Calculated properties

Ca5In (space group P4/mmm, No. 123) by DFT-r2SCAN -> reflectance (450 nm) 46 %, reflectance (550 nm) 69 %, reflectance (633 nm) 75 %, reflectance (650 nm) 76 %
Ti8PdCu3 (space group P4/mmm, No. 123) by DFT-r2SCAN -> reflectance (450 nm) 57 %, reflectance (550 nm) 63 %, reflectance (633 nm) 63 %, reflectance (650 nm) 62 %
Ti6BBi2 (space group P-62m, No. 189) by DFT-r2SCAN -> reflectance (450 nm) 49 %, reflectance (550 nm) 43 %, reflectance (633 nm) 53 %, reflectance (650 nm) 55 %
NiAs-type PdSb by DFT-r2SCAN -> reflectance (450 nm) 58 %, reflectance (550 nm) 72 %, reflectance (633 nm) 73 %, reflectance (650 nm) 74 %
SrPd4Si (space group Pmma, No. 51) by DFT-r2SCAN -> reflectance (450 nm) 52 %, reflectance (550 nm) 57 %, reflectance (633 nm) 58 %, reflectance (650 nm) 59 %
Fe3Ni (space group I4/mmm, No. 139) by DFT-r2SCAN -> reflectance (450 nm) 55 %, reflectance (550 nm) 58 %, reflectance (633 nm) 59 %, reflectance (650 nm) 60 %
BaCaRhIn2 (space group P4/mmm, No. 123) by DFT-r2SCAN -> reflectance (450 nm) 46 %, reflectance (550 nm) 46 %, reflectance (633 nm) 48 %, reflectance (650 nm) 47 %
BaMg2Ag2 (space group I4/mmm, No. 139) by DFT-r2SCAN -> reflectance (450 nm) 68 %, reflectance (550 nm) 73 %, reflectance (633 nm) 73 %, reflectance (650 nm) 74 %
Y6Bi3As2Te (space group C2/m) by r2SCAN+rVV10 -> reflectance (450 nm) 39 %, reflectance (550 nm) 35 %, reflectance (633 nm) 38 %, reflectance (650 nm) 38 %
La3ZnGa2 (space group P-3m1, No. 164) by DFT-r2SCAN -> reflectance (450 nm) 60 %, reflectance (550 nm) 63 %, reflectance (633 nm) 59 %, reflectance (650 nm) 59 %
Mg6PtAg (space group R-3m, No. 166) by DFT-r2SCAN -> reflectance (450 nm) 73 %, reflectance (550 nm) 74 %, reflectance (633 nm) 65 %, reflectance (650 nm) 64 %
Nb6WRh (space group Pm-3, No. 200) by DFT-r2SCAN -> reflectance (450 nm) 63 %, reflectance (550 nm) 66 %, reflectance (633 nm) 67 %, reflectance (650 nm) 67 %